{"compound": "orthorhombic Ti2TaRuAl8", "space_group": "Amm2", "method": "r2SCAN", "density of states within about 0.4 eV of the Fermi level [states/eV per atom]": 0.460}
{"compound": "Al3In", "space_group": "I4/mmm", "system": "neutral In vacancy, 36-atom cell", "method": "r2SCAN", "density of states within about 0.4 eV of the Fermi level [states/eV per atom]": 0.427}
{"compound": "trigonal TaMoS3Se", "space_group": "P3m1", "system": "neutral Mo vacancy, 24-atom cell", "method": "r2SCAN", "remark": "doubtful", "density of states within about 0.4 eV of the Fermi level [states/eV per atom]": 0.651}
{"compound": "trigonal TaSiC2", "space_group": "P3m1", "system": "P incorporated on the C sublattice (next to 3 Si and 1 Ta), 12.5% P", "method": "RPBE", "remark": "doubtful: the average over energy may be far from the value at the Fermi level itself, and can even change the other way", "density of states within about 0.4 eV of the Fermi level [states/eV per atom]": 0.283}
{"compound": "orthorhombic TaWO4", "space_group": "Cmmm", "method": "r2SCAN", "density of states within about 0.4 eV of the Fermi level [states/eV per atom]": 0.408}
{"compound": "SnSTe", "system": "2D sheet", "method": "PBEsol", "density of states within about 0.4 eV of the Fermi level [states/eV per atom]": 0.367}
{"compound": "Ta2AgAl5", "space_group": "P4/mmm", "system": "neutral Al vacancy (next to 8 Al and 4 Ta), 32-atom cell", "method": "PBE", "density of states within about 0.4 eV of the Fermi level [states/eV per atom]": 0.715}
{"compound": "LaYSe2", "space_group": "P4/mmm", "method": "vdW-DF", "density of states within about 0.4 eV of the Fermi level [states/eV per atom]": 0.625, "energy of mixing from LaSe and YSe in the Fm-3m structure [meV/atom]": 43.99}